| Crystal | Space group | Case | Theory | Remark | Result |
|---|---|---|---|---|---|
| (112̄0)-oriented CdZn₃Se₃Te surface | #156 | thickness t = 4.1 Å | HISS | - | calculated minimum direct band gap 3.823 eV |
| (101̄0)-oriented YAgAl surface | #189 | thickness t = 6.2 Å | HSE06 | doubtful: it includes the strain energy of another functional's geometry | E_surf 1.35 J/m^2 |
| La₂Pd₄As₃Te | #21 | Sn at the As position (5-fold site), 1/9 substitution | PBEsol | - | lattice constant a 6.455 Å; b-axis length 6.397 Å; cell parameter along the c axis 9.870 Å; average nearest-neighbor distance at the 5-coordinate dopant site 2.698 Å; lattice volume change on a per-atom basis 1.372 % |
| Cs4RuO4 | I4/m | (001) surface, 8.8 Å film | r2SCAN+D3(BJ)-ATM | not the ground state | net spin moment 0.22 μ_B/atom |
| (100)-oriented CdHg₂S₃ surface | #36 | thickness t = 18.6 Å | r2SCAN | - | E_surf 0.20 J/m^2 |
| GaAl₄P₂As₃ | #160 | neutral As-site vacancy (site 3 of 3), 70-atom simulation cell | PBEsol | doubtful | total spin moment per cell 0.500 μB; maximum site-projected spin moment 0.040 μB |
| stannite-type Cu₂HgSnSe₄ | - | Mg at the Cu position, 1/8 substitution | MS0 | doubtful: it includes the strain energy of another functional's geometry | energy of substitution -1.70 eV |
| Cs4Sb2O5 | Cm | neutral Cs vacancy (site 4 of 4), 44-atom cell, from the pure elements | AM05 | doubtful: it includes the strain energy of another functional's geometry | formation energy 3.51 eV |
| LaYRu₂Pb₂Si₂ | #2 | - | r2SCAN | - | D(E) averaged from about 0.4 eV below to about 0.4 eV above EF 0.397 states/eV per atom; energy relative to the composition-weighted average of LaRuPbSi and YRuPbSi in their P21/m forms 8.278 meV/atom |
| Ba₂AgZn₇ | #115 | Au at the Zn position (site 3 of 5), 1/28 substitution | HSE06 | doubtful: it relaxed to a cell whose proportions differ from the given one's by over 8% | energy of substitution -0.85 eV |
| Li₄ZnN₂ | #166 | neutral N-site vacancy, 28-atom host supercell, chemical potentials taken from the elemental phases | MS1 | doubtful: it includes the strain energy of another functional's geometry | formation energy 2.12 eV |
| La₂TeH₄ | #166 | P at the Te position, with 25% phosphorus | LDA | doubtful: the moment doesn't fit the electron count, so bands are partly filled on this k-mesh | total spin moment per cell 0.778 μB; maximum site-projected spin moment 0.501 μB |